Computed values

With r²SCAN, we obtain for Au2In3Pb (Pn-3m) a formation energy of -0.2 eV/atom.

Calculations on NiPRh (Pnma) with r²SCAN yield a volume per atom of 12 Å³ per atom.

With r2SCAN+U, we obtain for La4Mn2PdPtO12 (P-1) a total magnetic moment per atom of 0.0 Bohr magnetons per atom.

Calculations on NiAs-type vanadium monosulfide with GGA-PBE yield a total magnetic moment per atom of 0.0 Bohr magnetons per atom.

Calculations on chromium orthovanadate (CrVO4) (Pna2_1) with r2SCAN+U yield a calculated density of 4.75 g/cm^3.

Calculations on scandium bismuthide (ScBi) (P6_3/mmc) (non-spin-polarized) with r²SCAN yield an incompressibility of 63 GPa.

Calculations on rubidium aluminium sulfate (RbAl(SO4)2) (P-3m1) with r2SCAN0 yield a theoretical smallest valence-to-conduction band separation at the same k-point of 8.91 eV, a calculated density of 2.97 g/cm^3 and an energy above the convex hull of competing phases of 31 meV atom⁻¹.

Calculations on AuCuIn2Te4 (P-42m) with r2SCAN+rVV10 yield an incompressibility of 31 GPa.

Calculations on ScFe2Co2B4 (P42mc) with GGA-PBE yield a calculated density of 6.30 g/cm^3, an energy above the convex hull of competing phases of 24 meV atom⁻¹, a cohesive energy of 5.93 eV/atom and a N(EF) of 0.51 per eV per atom.

Calculations on GaLi3P2 (Cmce) with r2SCAN+rVV10 yield a formation energy of -0.7 eV/atom.

Calculations on Au2EuLi2 (P-3m1) with GGA-PBE yield a theoretical E_gap of 0.0 eV.

With r²SCAN, we obtain for BiMnRh2 (Fm-3m) a formation energy of -0.2 eV/atom.